Calculated properties

Pca2_1 Hf₀.₅Zr₀.₅O₂ (011) slab in vacuum (4 cation layers), polar axis c, Hf and Zr in alternate planes, with 3 H2O taken up on each face and 1 × (H⁺ taken off on the positive face and H⁺ added on the negative face) per 37 Å² cell
functional: r²SCAN+rVV10
remark: not checked against measurements
mean bond length of H2O bound to 1 cation (at the polarization's positive face): 2.21 Å
mean Bader charge of H2O bound to 1 cation (at the polarization's positive face): 0.02 e